* cubic indium(III) phosphide (space group #216), vacancy-H pair (Va_P–H_i), charge 0, atom: In with 3 P at 2.59 to 2.72 Å and 1 In at 3.07 Å, 2.2 Å from the defect: r2SCAN ΔSCF (remark: such values missed their lab check, which had only other elements; one k-point can split like atoms by about 0.3 eV) change in indium 3d binding energy from its perfect-crystal value -0.19 eV, initial-state component of the indium 3d XPS chemical shift, referenced to the defect-free host -0.03 eV, final-state relaxation contribution to the In 3d BE shift from the perfect-lattice value -0.16 eV
* amorphous InGaZnO4 quenched at 270 K/ps, In atom (with a share of the trapped electrons; neighbours O at 2.15, 2.16, 2.27, 2.34 and 2.37 Å; nearest metal Ga at 2.60 Å; 2.34 Å from the defect) at an O vacancy holding one H (charge -1; as H on metal; the missing O was bonded to 1 In, 1 Ga and 2 Zn; nearest metals Ga at 1.9 Å, Zn at 2.1 Å, In at 2.3 Å, Ga at 2.4 Å and Zn at 2.5 Å): LAK ΔSCF on r2SCAN geometries (remark: not checked against measurements; a learned potential made the glass; metals trap two of the electrons, and in HSE06 such forms are almost never as stable as charge +1; without the cell's charged background, about 0.2 eV higher per unit of positive charge) ΔEB(In 3d) with respect to the pristine-film In average -0.72 eV
* amorphous indium gallium zinc oxide with an atomic ratio of In:Ga:Zn = 2:1:1, In atom (neighbours O at 2.10, 2.15, 2.19, 2.38 and 2.56 Å; H at 1.90 Å; nearest metal In at 3.02 Å; 1.9 Å from the defect) at interstitial H (charge -1; as H on metal; nearest metals In at 1.9 Å, In at 2.0 Å, Ga at 3.2 Å, Ga at 3.3 Å and In at 3.3 Å): HSE06 ΔSCF on r2SCAN geometries (remark: not checked against measurements; a learned potential made the glass; usually not the lowest form at this charge; without the cell's charged background, about 0.2 eV higher per unit of positive charge) ΔEB(In 3d) with respect to the pristine-film In average 0.28 eV
* amorphous indium gallium zinc oxide with an atomic ratio of In:Ga:Zn = 4:2:3, In atom (with a share of the trapped electrons; neighbours O at 2.17, 2.20, 2.26 and 2.28 Å; nearest metal In at 3.18 Å; 5.02 Å from the defect) at interstitial H (charge -1; as a hydroxyl; nearest metals Zn at 2.5 Å, In at 2.7 Å, In at 2.7 Å, In at 2.9 Å and Ga at 3.1 Å): r2SCAN ΔSCF (remark: not checked against measurements; a learned potential made the glass; it may ionize in a larger cell; metals trap two of the electrons, and in HSE06 such forms are almost never as stable as charge +1; without the cell's charged background, about 0.2 eV higher per unit of positive charge) ΔEB(In 3d) with respect to the pristine-film In average -0.36 eV
* amorphous indium gallium zinc oxide with an atomic ratio of In:Ga:Zn = 10:1:1, In atom (neighbours O at 2.04, 2.08, 2.23, 2.23, 2.27 and 2.52 Å; nearest metal In at 3.11 Å), defect-free, quenched sample 3: r2SCAN ΔSCF (remark: not checked against measurements; a learned potential made the glass) ΔEB(In 3d) with respect to the pristine-film In average -0.15 eV
* a-InGaO (In:Ga = 1:1), In atom (with a share of the trapped electrons; neighbours O at 2.20, 2.21, 2.24, 2.40 and 2.54 Å; nearest metal Ga at 2.70 Å; 1.65 Å from the defect) at an O vacancy (charge 0; the missing O was bonded to 1 In and 2 Ga; nearest metals Ga at 1.6 Å, In at 1.6 Å, Ga at 2.7 Å, Ga at 3.0 Å and In at 3.2 Å): HSE06 ΔSCF on r2SCAN geometries (remark: not checked against measurements; a learned potential made the glass) ΔEB(In 3d) with respect to the pristine-film In average -0.51 eV
* amorphous In-Ga-Zn oxide (In:Ga:Zn = 2:3:1), In atom (neighbours O at 2.10, 2.12, 2.22, 2.25 and 2.64 Å; H at 1.79 Å; nearest metal Ga at 3.25 Å; 1.79 Å from the defect) at interstitial H (charge -1; as H on metal; nearest metals In at 1.8 Å, Ga at 1.8 Å, Zn at 2.8 Å, Ga at 3.0 Å and In at 3.1 Å): LAK ΔSCF on r2SCAN geometries (remark: not checked against measurements; a learned potential made the glass; usually not the lowest form at this charge; without the cell's charged background, about 0.2 eV higher per unit of positive charge) ΔEB(In 3d) with respect to the pristine-film In average -0.06 eV
* amorphous In-Ga-Zn oxide (In:Ga:Zn = 2:2:1), In atom (neighbours O at 2.11, 2.12, 2.14, 2.17 and 2.18 Å; nearest metal Zn at 3.13 Å; 3.02 Å from the defect) at interstitial H (charge +1; as a hydroxyl; nearest metals In at 2.5 Å, In at 2.7 Å, In at 2.7 Å, In at 2.7 Å and Zn at 2.7 Å): LAK ΔSCF on r2SCAN geometries (remark: not checked against measurements; a learned potential made the glass; includes a lasting rearrangement of the glass; without the cell's charged background, about 0.2 eV higher per unit of positive charge) ΔEB(In 3d) with respect to the pristine-film In average 0.14 eV
* amorphous In2O3, In atom (with a share of the trapped electrons; neighbours O at 2.18, 2.19, 2.20 and 2.25 Å; nearest metal In at 3.04 Å; 2.29 Å from the defect) at interstitial H (charge -1; as a hydroxyl; nearest metals In at 2.3 Å, In at 2.6 Å, In at 2.7 Å, In at 2.8 Å and In at 3.0 Å): LAK ΔSCF on r2SCAN geometries (remark: not checked against measurements; a learned potential made the glass; it may ionize in a larger cell; metals trap two of the electrons, and in HSE06 such forms are almost never as stable as charge +1; includes a lasting rearrangement of the glass; without the cell's charged background, about 0.2 eV higher per unit of positive charge) ΔEB(In 3d) with respect to the pristine-film In average 0.05 eV
* amorphous In-Zn oxide (In:Zn = 5:1), In atom (neighbours O at 2.03, 2.09, 2.11, 2.26 and 2.28 Å; nearest metal In at 2.99 Å; 2.39 Å from the defect) at interstitial H (charge +1; as a hydroxyl; nearest metals In at 2.4 Å, Zn at 2.5 Å, In at 2.6 Å, Zn at 2.9 Å and In at 3.2 Å): LAK ΔSCF on r2SCAN geometries (remark: not checked against measurements; a learned potential made the glass; without the cell's charged background, about 0.2 eV higher per unit of positive charge) ΔEB(In 3d) with respect to the pristine-film In average 0.27 eV
* a-InGaO (In:Ga = 2:1), In atom (neighbours O at 2.09, 2.10, 2.17 and 2.26 Å; H at 1.77 Å; nearest metal In at 3.24 Å; 1.77 Å from the defect) at an O vacancy holding one H (charge +1; as H on metal; the missing O was bonded to 2 In and 1 Ga; nearest metals In at 1.9 Å, In at 2.1 Å, Ga at 2.6 Å, Ga at 3.1 Å and Ga at 3.3 Å): r2SCAN ΔSCF (remark: not checked against measurements; a learned potential made the glass; without the cell's charged background, about 0.2 eV higher per unit of positive charge) ΔEB(In 3d) with respect to the pristine-film In average 0.08 eV
* amorphous indium gallium zinc oxide with an atomic ratio of In:Ga:Zn = 5:1:3, In atom (neighbours O at 2.04, 2.06, 2.13, 2.15 and 2.27 Å; nearest metal In at 3.17 Å; 2.32 Å from the defect) at interstitial H (charge +1; as a hydroxyl; nearest metals In at 2.3 Å, In at 2.5 Å, In at 2.6 Å, Ga at 2.6 Å and In at 3.2 Å): LAK ΔSCF on r2SCAN geometries (remark: not checked against measurements; a learned potential made the glass; without the cell's charged background, about 0.2 eV higher per unit of positive charge) ΔEB(In 3d) with respect to the pristine-film In average 0.35 eV
* a-InZnO (In:Zn = 1:1), In atom (with a share of the trapped electrons; neighbours O at 2.09, 2.10, 2.14 and 2.19 Å; nearest metal In at 2.95 Å; 3.92 Å from the defect) at interstitial H (charge -1; as a hydroxyl; nearest metals In at 2.6 Å, In at 2.6 Å, Zn at 2.7 Å, In at 2.7 Å and In at 2.9 Å): LAK ΔSCF on r2SCAN geometries (remark: not checked against measurements; a learned potential made the glass; it may ionize in a larger cell; metals trap two of the electrons, and in HSE06 such forms are almost never as stable as charge +1; without the cell's charged background, about 0.2 eV higher per unit of positive charge) ΔEB(In 3d) with respect to the pristine-film In average -0.11 eV
* amorphous In-Ga oxide (In:Ga = 3:1), In atom (with a share of the trapped electrons; neighbours O at 2.11, 2.20, 2.24 and 2.31 Å; nearest metal In at 2.71 Å; 4.65 Å from the defect) at an O vacancy holding one H (charge -1; as H on metal; the missing O was bonded to 2 In and 2 Ga; nearest metals Ga at 2.0 Å, In at 2.2 Å, In at 2.4 Å, Ga at 2.5 Å and Ga at 3.3 Å): r2SCAN ΔSCF (remark: not checked against measurements; a learned potential made the glass; it may ionize in a larger cell; metals trap two of the electrons, and in HSE06 such forms are almost never as stable as charge +1; includes a lasting rearrangement of the glass; without the cell's charged background, about 0.2 eV higher per unit of positive charge) ΔEB(In 3d) with respect to the pristine-film In average -0.79 eV
* amorphous indium gallium zinc oxide with an atomic ratio of In:Ga:Zn = 1:4:1, In atom (neighbours O at 2.08, 2.13, 2.15, 2.21, 2.21 and 2.25 Å; nearest metal Ga at 2.82 Å), defect-free, quenched sample 2: r2SCAN ΔSCF (remark: not checked against measurements; a learned potential made the glass) ΔEB(In 3d) with respect to the pristine-film In average -0.29 eV
* all-amorphous HfO2-on-In3GaZn2O8 stack, In atom (bonded to 5 O at 2.04 to 2.23 Å; 2.4 Å from the defect's centre; 2.5 Å into the amorphous In3GaZn2O8 from the interface) at an O vacancy (charge +2; 1.6 Å into the amorphous In3GaZn2O8 from the interface) in a stack: r2SCAN ΔSCF on HSE06 geometries (remark: atoms' shifts narrowly missed their lab check; one small model of the interface; includes a wider rearrangement of the stack) XPS binding-energy shift of In 3d from the same atom's defect-free value 0.64 eV